First-principles data

BCsF$_{4}$ (I4/mcm) | r2SCAN, of the electrons alone, at long wavelengths | refractive index: 1.369 | birefringence: 0.003; vs experimental value: BCsF4 (orthorhombic, Pnma): refractive index 1.36 (at 589 nm, approximate, same for all three axes)
BrCd$_{3}$I$_{5}$ (Pmmn) | r2SCAN+rVV10 | density: 5.55 g/cm³ | energy above competing phases: 75 meV/atom | cohesive energy: 2.11 eV/atom
ClO$_{4}$Ta (P2$_{1}$) | r2SCAN+rVV10 | magnetic moment: 0.00 μB per atom
Na2BeF4 (P21/c) | r2SCAN, of the electrons alone, at long wavelengths | refractive index: 1.324 | birefringence: 0.003
yttrium palladium arsenide YPd$_{7}$As$_{2}$ (I4/mmm) | r2SCAN | width of the hyperbolic range of photon energy: 0.00 eV | chroma C*: 5 | lightness L*: 79 | redness a*: 0.00 | yellowness b*: 5 | least plasma energy over polarisations: 3.47 eV
YCo2Si2 (I4/mmm) | r2SCAN | resistivity at 300 K of a square wire 8 nm wide in r2SCAN: 17.4 μΩ cm
Na2Li2Au (P4/nmm) | r2SCAN | magnetic moment: 0.00 μB per atom
copper nickel oxide CuNi$_{3}$O$_{4}$ (Cmmm) | r2SCAN | density: 6.88 g/cm³ | cohesive energy: 4.68 eV/atom
Rh$_{2}$IrZnAl$_{2}$ intermetallic (P$\bar{3}$m1) | r2SCAN | density: 10.79 g/cm³ | energy above competing phases: 1 meV/atom | cohesive energy: 5.37 eV/atom | states at Fermi level: 0.18 per eV per atom
sodium lithium bromide NaLiBr$_{2}$ (Pmn2$_{1}$) | r2SCAN | electronic permittivity: 2.52 | lowest optical vibration at Γ: 23 cm⁻¹ | highest vibration at Γ, with the longitudinal shift: 343 cm⁻¹ | mean frequency of the polar vibrations: 110 cm⁻¹
CaCuBi2 (P4/nmm) | r2SCAN+rVV10 | formation energy: -0.41 eV per atom
lithium magnesium antimonide LiMgSb (F$\bar{4}$3m) | r2SCAN | formation energy: -0.44 eV per atom
B$_{2}$Ba$_{3}$O$_{12}$Ti$_{3}$ (P31m) | r2SCAN with independent particles and HSE06's gap, at 589 nm | birefringence at 589 nm, if that lies below the direct gap: 0.102 | refractive index at 589 nm, if that lies below the direct gap: 2.06
Te2I (Pmmm) | optB86b-vdW | magnetic moment: 0.00 μB per atom
terbium silver selenide TbAgSe$_{2}$ (P2$_{1}$2$_{1}$2$_{1}$) | HSE06 (remark: 4f levels left out) | calculated least direct gap: 2.00 eV
praseodymium ruthenium rhodium boride Pr$_{2}$Ru$_{3}$Rh$_{3}$B$_{4}$ (P6/mmm) | r2SCAN+rVV10 | spin polarisation of the current, negative for the minority spin: 0.0 % | root-mean-square Fermi velocity: 3.88 10⁵ m/s | lowest plasma frequency of any direction: 2.40 eV | resistivity times mean free path: 16.7 10⁻¹⁶ Ω m² | resistivity times mean free path, along the best axis: 8.4 10⁻¹⁶ Ω m² | resistivity times mean free path, along the worst axis: 33.2 10⁻¹⁶ Ω m²